When the (11-20) face of trigonal Zn2SeTe (space group P3m1) (6.2-Å-thick slab) is calculated with DFT-PBEsol, the mean distance to the nearest neighbour is 2.443 Å, the distance between the film's outermost nuclei is 4.670 Å and the shortest distance between two atoms is 2.369 Å.